Calculated properties

AlN (Fm-3m), -2.4% biaxial strain in the (001) plane / r²SCAN+D3(BJ)-ATM / energy relative to the unstrained cell 17.00 meV/atom / mean in-plane stress, positive in tension -14.65 GPa